Computed values

Formula & Case & Theory & Remark & Result \\
\hline
Ta-O bond breaking by HF(aq) in Ta2O5 modeled as a TaO(OH)2-OTaO(OH)2 cluster & microsolvated by 4 extra waters, 1 mol/L etchant, metal binds the entering ligand first & ωB97M-V/C-PCM//B3LYP-D4 & this method missed its lab check; the vibrations don't confirm a saddle; includes the metal's uptake of water; the metal may hold too few waters; forms with a further bridge, which can be much lower, were left out & Gibbs free energy of TS3 (Ta-O bond cleavage) relative to the separated reactants at 25 °C -101.0 kJ mol⁻¹ \\
aqueous oxidation of the Si-B bond of SiH2(OH)-BH3⁻ (a cluster model of boron-doped silicon) by H2SO5 & 1 mol dm⁻³ preassociated etchant, 3 further water molecules treated explicitly, oxidation in more than one elementary step & ωB97M-V/SMD//B3LYP-D4 & this method missed its lab check; in ωB97M-V/SMD it lies below a neighboring minimum, so is no barrier from that side & Gibbs free energy change at 25 °C from the isolated reactants to the third transition state (transfer of hydrogen) -4.0 kJ mol⁻¹ \\
Si–N bond cleavage in SiF3-N(CH3)SiH3 (a cluster model of SiCN) by HF together with H3O⁺ in aqueous solution & 3 extra explicit H2O, [preassociated etchant] = 1 M, associative mechanism & PBE0-D3(BJ)/SMD//B3LYP-D4 & this method missed its lab check; no saddle was found, so a constrained structure stands in for it & Gibbs free energy of TS3 (Si-N bond cleavage) relative to the separated reactants at 25 °C 15.7 kJ mol⁻¹ \\
Si–N bond cleavage by F⁻ in the silicon nitride cluster model Si(NH2)2(OH)-NHSiH3 in aqueous solution & extra explicit waters: 6, etchant: 1 M, mechanism: associative & PBE0-D3(BJ)/SMD//B3LYP-D4 & this method missed its lab check; in ωB97M-V/SMD it lies below a neighboring minimum, so is no barrier from that side & Gibbs free energy change from the isolated reactants to the third transition state (coupled Si-N cleavage and H transfer) at 25 °C 37.0 kJ mol⁻¹ \\